Ni(iPr-amd)2 adsorbed on Al/Ni-terminated NiAl(110), iPr-amd: N,N'-diisopropylacetamidinate
functional: rev-vdW-DF2
shortest Ni-Ni bond length at the adsorbate/surface interface: 2.64 Å
d_min(Ni–Al), adsorbate Ni to surface Al: 2.67 Å
d_min(N–Al), adsorbate N to surface Al: 1.98 Å
max. C-C bond length (adsorbate): 1.54 Å
longest nickel-nitrogen bond length in the adsorbate: 2.20 Å
longest carbon-nitrogen bond length in the adsorbate: 1.51 Å

Ni(cyclo[C(CHCH3)CHCHCHCH])(EtCp) adsorbed on Ni(111)
functional: rev-vdW-DF2
shortest Ni-Ni bond length at the adsorbate/surface interface: 2.30 Å
d_min(C–Ni), adsorbate C to surface Ni: 1.97 Å
max. C-C bond length (adsorbate): 1.54 Å
internal Ni-C bond length of the adsorbate: 2.07 Å
longest nickel-hydrogen bond length in the adsorbate: 1.77 Å
longest carbon-hydrogen bond length in the adsorbate: 1.16 Å